{"compound": "C-type promethium oxide", "method": "r2SCAN", "electronic permittivity": 3.95, "ionic permittivity": 10.2, "refractive index": 1.99, "birefringence": 0.000, "reflectance below the gap": 0.109, "electronic polarisability [Å³ per formula unit]": 9.94}